{"compound": "Mo3N2W", "space_group": "Imm2, No. 44", "system": "-1.6% equibiaxial strain in (100)", "method": "GGA-PBE", "cell volume per atom [Å3/atom]": 12.0}
{"compound": "Sn2SSe3", "space_group": "P3m1", "method": "PBE+D3(BJ)", "cell volume per atom [Å3/atom]": 24.7}